First-principles data

We ran r2SCAN on tetragonal RaWO4 in #88 and found that its magnetic moment is 0.00 μB/atom.
We ran r2SCAN on hexagonal LiSi8 in #187 and found that its magnetic moment is 0.00 μB/atom.
We ran r2SCAN on Pd2AgH3 in Immm and found that its magnetic moment is 0.00 μB/atom.
When orthorhombic AlVO4 in #63 is calculated with r2SCAN, the magnetic moment is 0.00 μB/atom.
When orthorhombic MgHg2 in #70 is calculated with r2SCAN, the magnetic moment is 0.00 μB/atom.
When rhombohedral Hg2ZrF6 in #146 is calculated with r2SCAN, the magnetic moment is 0.00 μB/atom.
When monoclinic BaC4O4 in #12 is calculated with r²SCAN+rVV10, the magnetic moment is 0.00 μB/atom.
We ran r2SCAN on tetragonal NaN3 in #140 and found that its magnetic moment is 0.00 μB/atom.
When tetragonal WReAl in #99 is calculated with r2SCAN, the magnetic moment is 0.00 μB/atom.
We ran r2SCAN on monoclinic KCN2H in #8 and found that its magnetic moment is 0.00 μB/atom.
We ran r2SCAN on tetragonal BaIn4 in #139 and found that its magnetic moment is 0.00 μB/atom.
We ran r2SCAN on AuAl9 in Cmcm and found that its magnetic moment is 0.00 μB/atom.
When hexagonal Li2Ba3CuAs3 in #187 is calculated with r²SCAN+rVV10, the magnetic moment is 0.00 μB/atom.
We ran PBEsol on YSn2 in I41/amd and found that its magnetic moment is 0.00 μB/atom.
We ran r2SCAN on L10 CoNi in #123 and found that its magnetic moment is 1.29 μB/atom. Experiment gives CoNi (Fm-3m) a saturation moment per atom of 1.2 μB (extrapolated to 0 K and infinite field, magnetic induction).
We ran PBEsol on rhombohedral Sc2NS in #166 and found that its magnetic moment is 0.00 μB/atom.
When CaAcRh4 in F-43m is calculated with PBE, the magnetic moment is 0.00 μB/atom.
When orthorhombic CsRbGeF4 in #62 is calculated with r²SCAN+rVV10, the magnetic moment is 0.00 μB/atom.
When trigonal TiVB2P in #156 is calculated with r2SCAN, the magnetic moment is 0.00 μB/atom.
When NaPdTe in F-43m is calculated with r2SCAN, the magnetic moment is 0.00 μB/atom.
We ran r²SCAN+rVV10 on tetragonal Tl4BaV2O8 in #136 and found that its magnetic moment is 0.00 μB/atom.
When orthorhombic MnZnGaGe2 in #67 is calculated with r2SCAN, the magnetic moment is 0.00 μB/atom.
When WMnSb in F-43m is calculated with r2SCAN, the magnetic moment is 0.00 μB/atom.
When monoclinic TlSbI4 in #4 is calculated with HSE06+D3, the magnetic moment is 0.00 μB/atom.